Calculated properties

Q: What does DFT (r2SCAN) give for As substituting for Si at the (112)[1-10] symmetric tilt grain boundary in C11b WSi2 (substituting for Si 2.8 Å from the boundary plane, one solute atom per 0.82 nm²) (remark: not checked against measurements)?
A: The segregation energy relative to a substitutional site in bulk WSi2 (negative = favorable segregation) is -0.25 eV.